Simulation summary

According to DFT (PBEsol), a (001) superlattice of anatase TiO2 and SnO2 (2 and 2 cation planes in turn, stress-free) (remark: not checked against measurements) has an energy relative to 0.5 anatase TiO2 + 0.5 rutile SnO2 of 190.7 meV per formula unit.